monoclinic HfO2 (P21/c, no. 14), Sc_Hf-F_O complex, charge +1, spin 1/2, on the O site with 3 Hf at a mean 2.08 Å, about C1 symmetry, nucleus: Hf with 7 O at 2.04 to 2.23 Å, 2.17 Å from the atom with the most spin by HSE06 hybrid DFT -> net spin on the atom (in its Voronoi cell) -0.013 electrons, net s spin on the atom (in its PAW sphere) -0.001 electrons, net p spin on the atom (in its PAW sphere) -0.001 electrons, net d spin on the atom (in its PAW sphere) -0.013 electrons
layered hexagonal (held flat) GaN with Be on 4.17% of the cation sites and Si on 4.17% of the cation sites, stress-free, one quasi-random Ga44Be2Si2N48 cell by HSE06 on r2SCAN+rVV10 geometries (remark: not checked against measurements) -> highest filled level relative to the wurtzite phase's (aligned at the anions) 0.47 eV, lowest empty level relative to the wurtzite phase's (aligned at the anions) -0.05 eV
GaAlAs2 (P-4m2) with Si on 3.12% of the Al sites (3.4×10²⁰ cm⁻³), ordered alloy, periodic array of neutral dopants, at the undoped r2SCAN lattice, no spin-orbit coupling by TASK on r2SCAN geometries (remark: not checked against measurements) -> number of free electrons per dopant 1
a-In–Ga–Zn–O with cation ratio In:Ga:Zn = 3:2:1, Ga atom (bonded to 4 O; 3.85 Å from the defect) at interstitial H (charge -1; as a hydroxyl; nearest metals Ga at 2.3 Å, Ga at 2.6 Å, Zn at 2.6 Å, Ga at 2.7 Å and In at 2.9 Å) by LAK on r2SCAN geometries (remark: such values missed their lab check; a learned potential made the glass; it may ionize in a larger cell; metals trap two of the electrons, and in HSE06 such forms are almost never as stable as charge +1) -> quadrupole coupling C_Q of ⁷¹Ga 11.7 MHz